cubic PtCo7 in Fm-3m, Pd atom occupying a Pt lattice site, 1 in 4
functional: LDA
electronic DOS in a window of about ±0.4 eV centered on the Fermi energy: 1.265 states/eV per atom
degree of spin polarisation around E_F: -56.44 %
net spin magnetisation per cell: 47.37 μ_B
max. atomic spin moment m_s: 1.782 μ_B

cubic YPo in Fm-3m, neutral Y vacancy, 32-atom cell
functional: r²SCAN
avg. 1NN radial relaxation around the defect (+ outward, − inward): -0.098 angstrom
max. displacement of host atoms: 0.098 angstrom

cubic InCo2Cr in Fm-3m
functional: PBEsol
cell length a: 5.885 angstrom
lab value: a = 6.06 Å (Heusler)

orthorhombic CuPt2W in Cmmm
functional: HSE06
electronic DOS in a window of about ±0.4 eV centered on the Fermi energy: 0.347 states/eV per atom

orthorhombic CdPdCa(010) surface in Pnma, 8.6 Å film
functional: HSE06
remark: doubtful: it includes the strain energy of another functional's geometry
specific surface energy: 0.86 J/m²

tetragonal ScMg4Ca3(110) surface in P4/mmm, 5.3 Å film
functional: MS-B86bl
vacuum work function: 2.95 eV

monoclinic Sc6P3Sb2Bi in C2/m
functional: SCAN
remark: doubtful: it includes the strain energy of another functional's geometry
ΔE_f: -1.30 eV/atom

orthorhombic CoFePI in Pmm2, two-dimensional structure, 1 layer
functional: r²SCAN+rVV10
average nearest-neighbor distance: 2.226 angstrom
geometric thickness (center to center of the outermost atoms): 2.688 angstrom
cell length a: 3.692 angstrom
cell length b: 3.755 angstrom

orthorhombic Ir3RuW4 in Fmm2
functional: PBEsol
ΔE_f: -0.23 eV/atom

orthorhombic RhLaCa2(110) surface in Cmcm, 3.7 Å film
functional: r²SCAN+SOC
electronic DOS in a window of about ±0.2 eV centered on the Fermi energy: 0.814 states/eV per atom

tetragonal Ni2CoW in I4/mmm
functional: vdW-DF2
remark: doubtful: it includes the strain energy of another functional's geometry
ΔE_f: 0.07 eV/atom

monoclinic AlGaInAs3 in C2, neutral antisite Ga on the As sublattice (next to 2 Al, 1 Ga and 1 In), 36-atom cell
functional: r²SCAN
remark: doubtful: the moment doesn't fit the electron count, so bands are partly filled on this k-mesh
net spin magnetisation per cell: 0.667 μ_B
max. atomic spin moment m_s: 0.097 μ_B

tetragonal Sn2La4O in I4/mmm
functional: MACE-MPA-0 (machine-learned potential)
ΔE_f: -1.38 eV/atom

orthorhombic NiCoB2 in Amm2
functional: HSEsol
electronic DOS in a window of about ±0.4 eV centered on the Fermi energy: 0.301 states/eV per atom

Sc2IrNiPt2 in C2/m
functional: PET-OMat-S (machine-learned potential)
ΔE_f: -0.85 eV/atom

triclinic In2AgTe3I in P1, neutral antisite Te on the I sublattice, 28-atom cell
functional: PBEsol
remark: doubtful
net spin magnetisation per cell: 0.482 μ_B
max. atomic spin moment m_s: 0.134 μ_B

hexagonal AlTi6As2 in P-62m, Cd atom occupying an Al lattice site, 16.7% Cd
functional: HSE06
electronic DOS in a window of about ±0.4 eV centered on the Fermi energy: 0.385 states/eV per atom

tetragonal NiCo4V4 in I4/mmm
functional: PBEsol
ΔE_f: -0.17 eV/atom

PdNi2Sn4 in C2/m, (110) surface, 7.8 Å film
functional: r²SCAN
specific surface energy: 1.09 J/m²

elpasolite CuNaRb2F6
functional: DD-RSH-CAM
calculated E_gap: 8.65 eV

tetragonal AgPt in P4/nmm
functional: PBEsol
volume per atom: 15.7 A^3/atom

rhombohedral HNiOCl(010) surface in R3m, 4.9 Å film
functional: HISS
remark: doubtful: the result may have an error that comes from the set-up or the analysis
max. atomic spin moment m_s: 1.738 μ_B

orthorhombic Al5AsTe4 in Immm
functional: PBEsol
bulk elastic modulus: 64 GPa

trigonal Co9WTa2 in P-3m1
functional: EAM (force field)
volume per atom: 12.3 A^3/atom

cubic K2GeF6(110) surface, 11.6 Å film
functional: GAM
ionisation energy: 8.49 eV

BaCaCu2Si2 in P-3m1, Sb substituting for Si, 1 in 8
functional: AM05
remark: doubtful: it includes the strain energy of another functional's geometry
substitutional energy: -0.82 eV

hexagonal ZrHfSbAs in P63mc, Ti atom occupying a Zr lattice site, 1 in 8
functional: mBEEF
remark: doubtful: it includes the strain energy of another functional's geometry
substitutional energy: 0.72 eV

Y3Cu2 in Cmmm, (110) surface, 12.7 Å film
functional: r²SCAN
specific surface energy: 1.29 J/m²

Hf4NbC2N3 in I4mm
functional: PBEsol
electronic DOS in a window of about ±0.2 eV centered on the Fermi energy: 0.308 states/eV per atom
Hill-averaged shear modulus G_H: 181.5 GPa
Young's modulus (Voigt–Reuss–Hill average): 447.5 GPa
C11: 521.1 GPa
C12: 220.0 GPa
C13: 107.9 GPa

rhombohedral TaLaBa2O6 in R-3, Y atom occupying a Ta lattice site, 1 in 4
functional: PBEsol
net spin magnetisation per cell: 1.99 μ_B
max. atomic spin moment m_s: 0.236 μ_B

tetragonal NaK2SbO4 in I-4, neutral Sb vacancy, 32-atom cell
functional: r²SCAN
avg. 1NN radial relaxation around the defect (+ outward, − inward): -0.495 angstrom
max. displacement of host atoms: 0.847 angstrom

gamma′-GaSe
functional: SCAN+rVV10
calculated E_gap: 1.17 eV
lab value: GaSe (phase not stated): band gap = 2.05 eV (298 K)